Simulation summary

formula, theory, remark, dissociation energy at 0 K [eV]
the gas-phase dissociation AlH2Ph⁻ → AlHPh⁻ + H, ωB97M-V//ωB97X-D3(BJ), not checked against measurements, 2.75
the gas-phase dissociation WF2⁻ → WF⁻ + F, ωB97M-V//ωB97X-D3(BJ), not checked against measurements; a ground state's spin is unsure, 6.20